We ran DFT-HSE06 on the Zr-Ti-Pd compound Zr5TiPd10 in I4mm (remark: doubtful: it includes the strain energy of another functional's geometry) and found that its mixing enthalpy with respect to P4/mmm Ti3Pd5 and P4/mmm Zr3Pd5 is 5.417 meV atom⁻¹.